Computed values

hexagonal SrPd₂Ga(101̄0) surface in P6₃/mmc (thickness t = 11.3 Å) was studied in r2SCAN, where its surface energy equals 1.24 J/m2. tetragonal InGa₄Sb₅(100) surface in I4̄ (thickness t = 9.8 Å) was studied in r2SCAN, where its surface energy equals 0.73 J/m2.